Mo2VReS8 [Pmm2], +1% biaxial strain in the (010) plane | LDA | computed VBM–CBM gap 0.00 eV